Simulation summary

Calculations on Nb on Hf's site next to a vacancy of O in monoclinic HfO2 (P21/c) (charge +2, spin 1/2, on the O site with 3 Hf at a mean 2.08 Å, about C1 symmetry, nucleus: Hf with 7 O at 2.04 to 2.27 Å, 3.42 Å from the atom with the most spin) with HSE06 hybrid DFT (remark: hardly checked against measurements for such a metal; the isotropic part lacks core polarization) yield a ¹⁷⁷Hf isotropic hyperfine parameter a_iso of 11.4 MHz and an axial part (A∥ − A_iso)/2 of the ¹⁷⁷Hf hyperfine tensor of 0.45 MHz.